Calculations on the reaction [C4H9S]* + GaMe3 → Me* + [C4H9S]GaMe2 (GaMe3 = trimethylgallium) at a full inhibitor layer of butanethiol (bound by BuSH + OH* → C4H9S* + H2O; 3.3 per nm²) on a-HfO<sub>2</sub> slab with 6.7 surface OH per nm² (1.19 nm² cell, gas at 10 Pa) with transition-state theory on ωB97M-V//r2SCAN+rVV10 (remark: not checked against measurements; from a constrained structure, not a true saddle; one patch of a glass that a learned potential made; the products lie above the transition state; with estimated vibrations) yield a log10 of the first-order rate constant for reaction of the adsorbed species, in s⁻¹, at 250 °C of 2.1.